Calculated properties

When Fe5Co3Pd2 in P4/mmm is calculated with PET-OMat-S (machine-learned potential), the mean atomic volume is 12 Å^3/atom.
We ran rev-vdW-DF2 on VW3S5Se3 in #156 (+3% equibiaxial strain in (0001)) and found that its ε⊥ (normal to the (0001) plane) is -1.283 %.
We ran PBE on ScLuSi2O7 in #5 and found that its E_form is -3.2 eV/atom.
We ran LDA on Rb4Ca3CdCl12 in Im-3m (+0.75% uniaxial strain along [001]) (remark: doubtful) and found that its orientationally averaged effective hole mass (harmonic average) is 1.491 m0.
When Al3NP2 in P3m1 is calculated with HSE06, the calculated energy gap is 0.9 eV.
We ran PBEsol on Zr2SnBaO6 in #38 and found that its mean atomic volume is 15 Å^3/atom.
When ordered AlSe0.5S0.5 in #160 is calculated with LDA, the elastic modulus C13 is 11.34 GPa, the elastic modulus C33 is 35.27 GPa and the elastic modulus C44 is 8.51 GPa.
When Ti2MoHfO8 in #65 is calculated with BLYP, the calculated energy gap is 0.0 eV.
We ran LDA on TaGeSi in #107 (remark: doubtful: it includes the strain energy of another functional's geometry) and found that its E_form is -0.3 eV/atom.
We ran WC on VNbO4 in #65 (uniaxial strain ∥ [001]: +2.25%) and found that its density of states within about 0.2 eV of the Fermi energy is 0.662 states/eV per atom, its spin polarization around the Fermi energy is 92.82 % and its maximum site-projected spin moment is 1.392 μB.
We ran PBE on ordered InP0.6As0.4 in #160 (remark: doubtful: it includes the strain energy of another functional's geometry) and found that its E_form is -0.2 eV/atom.
We ran PBE on Hf3PbCa2O9 in #123 and found that its E_form is -3.0 eV/atom.
We ran rev-vdW-DF2 on ordered Hg0.5Cd0.5S in #156 and found that its E_form is -0.4 eV/atom.
When Al2In4P3As3 in #156 is calculated with PBE, the transverse elastic wave velocity in the polycrystal is 2.664 km s⁻¹ and the ΘD (elastic) is 298.5 K.
We ran SevenNet-l3i5+D3(BJ) (machine-learned potential) on Ga3InSe3S in #156 and found that its mean atomic volume is 25 Å^3/atom.
When MgZnO2 in R-3m (-2.4% biaxial strain in the (0001) plane) is calculated with LDA, the mean atomic volume is 9 Å^3/atom.
We ran RPBE on Mo7Ta in #12 and found that its lowest optical-branch frequency at the BZ center (negative for an imaginary mode) is 135.2 cm-1.
When In3AlP2As2 in Pmm2 is calculated with PET-OMAD-S (machine-learned potential) (remark: without LO-TO splitting), the highest Γ-point phonon frequency is 377 cm-1.
We ran r2SCAN on NbW in #65 and found that its density of states within about 0.2 eV of the Fermi energy is 0.636 states/eV per atom, its average electron speed at the Fermi level is 7.351 10⁵ m/s, its G_VRH is 72.31 GPa, its Young's modulus E in the Hill approximation is 197.9 GPa, its Poisson's ratio (Voigt–Reuss–Hill average) is 0.368 and its isotropic aggregate VP is 5.037 km s⁻¹.
When AlOCl (aluminum oxychloride) in #59 (uniaxial strain ∥ [100]: +1%) is calculated with r2SCAN+rVV10, the lowest optical-branch frequency at the BZ center (negative for an imaginary mode) is 131.1 cm-1.
When ordered NiGe0.125Si0.875 in #6 (uniaxial strain ∥ [100]: +4.5%) is calculated with r2SCAN, the mean atomic volume is 12 Å^3/atom.
We ran r2SCAN on Ag2AuPtLu4 in #166 and found that its density of states within about 0.2 eV of the Fermi energy is 0.519 states/eV per atom.
We ran HSEsol on AgCrS2 in R3m (spins alternating (10-11) planes) and found that its calculated energy gap is 1.7 eV.
When SnPtBa in #187 is calculated with PBEsol, the crystallographic density Dx is 8.622 g/cm^3, the ⟨dNN⟩ is 2.959 Å, the unit-cell edge length a is 4.608 Å, the lattice parameter c is 4.726 Å and the mean distance between the tin site and the 3 closest atoms is 2.660 Å.